Calculated properties

r²SCAN gives Fe2NdSi2 (I4/mmm) a resistivity–mean free path product along the worst axis of 24.1 ×10⁻¹⁶ Ω m² and a current spin polarization of 81 %. r²SCAN predicts that Au7Zn3 (C2/m) has a CIE 1976 lightness of 86, a redness (a*) of 3, a CIELAB b* of 11 and a chroma C* of 11. r²SCAN+U predicts that Ta2MnO6 (P-31m) has a CBM effective mass of 1.40 mₑ. r²SCAN gives the 57Fe Mössbauer spectrum of Ti5TaFe4 (P4/mmm) an average isomer shift relative to α-Fe of -0.28 mm/s. r²SCAN predicts that CaMg4Ge2 (P42/mnm) has a formation enthalpy of -0.4 eV/atom. r²SCAN predicts that Al2Ag2Sr (P4/nmm) has a calculated bandgap of 0.0 eV. r²SCAN gives OsLaN3 (P2_1/c) a n(N 2p) per atom summed over filled states of 3.9 and a DOS-weighted average of E − E_VBM over occupied N 2p states of -4.41 eV. r²SCAN gives ordered Ba0.25Ca0.75 (Fm-3m) a n(Ba 5p) per atom summed over filled states of 6.0 and an EF-referenced center of mass of the occupied Ba 5p partial DOS of -14.36 eV.